At the r2SCAN shifted to the HSE06 gap level, Li3Y3PaS8 [R-3m] shows a zero-frequency electronic refractive index of 2.29, a high-frequency dielectric constant of 5.23, a refractive index at 589 nm of 2.29, a long-wavelength birefringence of 0.149, a birefringence Δn at 589 nm of 0.114 and an absorption threshold for vertical transitions at α = 1 μm⁻¹ of 1.56 eV.